Calculations on K2Ti4O9 (C2/m) with r2SCAN+rVV10 yield a shear modulus of 41 GPa and a modulus of elasticity of 106 GPa.

Calculations on the (11-20) surface of Ag3Zn4 intermetallic (P6_3/m) with r2SCAN meta-GGA yield a surface energy of 0.92 J/m².

Calculations on Zn2Ti3Se2S6 (P4332) with r2SCAN+rVV10 yield a bulk modulus B of 64 GPa.

Calculations on Ba4Bi2S7 (barium bismuth sulfide) (R-3m) with r2SCAN+rVV10 yield a volume of 29.8 Å³ per atom.